DFT results

When HfZr3O8 (Amm2) (-2% biaxial strain in the (001) plane) is calculated with vdW-DF-cx (remark: doubtful), the harmonic mean of the directional hole effective masses is 1.229 m₀.
When tetragonal LaMn2F11 (I4/mcm, No. 140) is calculated with PBE+U, the cell parameter a is 8.746 Å and the length of lattice vector c is 10.45 Å.
When Mn2OS (R-3m) (spins alternating (10-11) planes) is calculated with DFT (LDA), the volume is 12.3 Å^3/atom.
When MnSe (P63/mmc) (on the lattice of MnTe) is calculated with DFT-PBEsol, the DOS(EF) is 0.751 states/eV per atom, the average Fermi velocity is 3.172 10⁵ m/s, the spin polarization near the Fermi level is 29.13 % and the largest local magnetic moment (spin contribution) is 4.235 μ_B.
We ran SevenNet-0+D3(BJ) (machine-learned potential) on orthorhombic BaTiO3 (Amm2, No. 38) and found that its E_form is -3.23 eV atom⁻¹. In the lab, BaTiO3 (P4mm) shows a formation enthalpy of -1659.8 kJ/mol (298 K).
When InGaNSb (Pmm2) is calculated with MS2, the volume is 20.6 Å^3/atom.
When hexagonal LiBaP (P-62m, No. 189) is calculated with PBE+D3(BJ), the lowest zone-center optical phonon frequency (negative if imaginary) is 77.06 cm⁻¹.
When rhombohedral In2CS (R3m, No. 160) (+2% biaxial (0001) strain at constant perpendicular cell length) is calculated with DFT (LDA), the strain energy per atom is 10.29 meV atom⁻¹ and the average in-plane normal stress (+ tensile, − compressive) is 3.905 GPa.